Simulation summary

Zr3TaSe8 (#166) by r2SCAN+D3(BJ) → mean atomic volume 25.1 Å3/atom
W2VReS8 (#44) by r2SCAN+rVV10 → computed widest band gap in the vicinity of the Fermi level 0.578 eV, computed gap between the highest occupied and lowest unoccupied levels 0.578 eV
La2CoNiN (P4/mmm), neutral Ni vacancy, 30-atom cell, from the pure elements by DFT (r2SCAN) → ΔEf -0.02 eV
langasite-type Ba3Fe3Si2TaO14 by DFT (r2SCAN) (remark: not the ground state) → maximum local spin moment 3.874 Bohr magnetons
Th2N2Se (11-20) surface (#164), t_film = 8.0 Å by HISS → IP 4.71 eV
rock-salt CaO (Fm-3m) by SevenNet-0 (machine-learned potential) → speed of sound (longitudinal, polycrystalline) 7.711 km/s, transverse sound velocity vt of the polycrystalline aggregate 4.570 km/s, elastic Debye temperature θD 622.9 K [experimental value: longitudinal speed of sound 8.155 km/s (rock salt, 298 K, Hill average of single-crystal constants, ultrasonic pulse), transverse speed of sound 4.928 km/s (rock salt, 298 K, Hill average of single-crystal constants, pulse ultrasonics), Debye temperature 674.9 K (rock salt, single crystal, 298 K, from elastic constants, Hill average from single-crystal constants)]
MgPbSSe (#187) by SevenNet-0 (machine-learned potential) → elastic stiffness coefficient c11 70.82 GPa, elastic stiffness coefficient c12 50.08 GPa, elastic stiffness coefficient c13 39.13 GPa, elastic stiffness coefficient c33 124.3 GPa, elastic stiffness coefficient c44 -11.68 GPa
Hf3ZrNb2N6 (P-6m2) by r2SCAN+SOC → DOS within ~0.4 eV of EF 0.325 states/eV per atom